Simulation summary

At the RPBE at r2SCAN's lattice level, the Al_{Hf}-S_{O} associate in m-hafnia (C1-symmetric defect at the 3-fold O site, q = +3) shows a mean S–O distance (defect S to 2 O neighbours) of 1.598 Å.